| Crystal | Space group | Method | Remark | Result |
|---|---|---|---|---|
| Nb14WFe | P4/mmm | DFT (LDA) | - | density of states within about 0.4 eV of the Fermi level 1.170 states/eV per atom |
| tetragonal ZrInAl2 | I-4m2 | OFR2 | doubtful: it includes the strain energy of another functional's geometry | energy of formation -0.39 eV per atom |